crystal	symmetry	theory	bulk modulus K [GPa]
IrLaMgSi2	I-4m2	PBEsol	122
MoV3Ge8	Immm	PET-OMAD-S (machine-learned potential)	146
Zn3PdPt2Zr3	P-62m	MACE-MPA-0 (machine-learned potential)	126
MoWSe6	Amm2	rVV10	35